First-principles data

CuNi₂Sn in Fm3̄m; r2SCAN+rVV10; energy of formation: -0.1 eV/atom